First-principles data

Task: estimate the hybrid DFT (HSE06) result for a (001) film of Pd2MgAs (~8 Å thick, indexed on the ordered crystal's axes, outermost Mg replaced by Zn).
Answer: work function φ 4.95 eV

Task: estimate the r2SCAN+D3(BJ) result for the (110) face of tetragonal PdMoHf4 in P4/mmm, no. 123 (film thickness 4.7 Å).
Answer: work function φ 4.13 eV